{"compound": "ZrB12", "space_group": "Fm-3m", "system": "(001) facet, film 7.4 angstroms in thickness", "method": "MVS", "work function Φ [eV]": 5.62}
{"compound": "HfCrFeAl", "space_group": "F-43m", "system": "(110) facet, film 6.5 angstroms in thickness", "method": "mBEEF", "remark": "doubtful", "work function Φ [eV]": 4.40}